Calculated properties

We ran r2SCAN on r2SCAN+rVV10 geometries on a surface Ge atom (bonded to 3 Ge, and to C of the adsorbate; 0.7 Å below the adsorbate-free surface's top heavy atom) beside intact adsorbed CO on bare Ge(100) in the p(2×2) buckled-dimer reconstruction (surface coverage 0.78 nm⁻²) and found that its ground-state Bader charge of Ge is 0.20 e and its final-state Bader charge of Ge, including the core-hole charge is 0.10 e.